{"compound": "anatase-type tin(IV) oxide", "measured": "SnO2 (rutile, P42/mnm): band gap = 3.5 eV", "method": "PBEsol", "computed smallest direct gap [eV]": 1.996}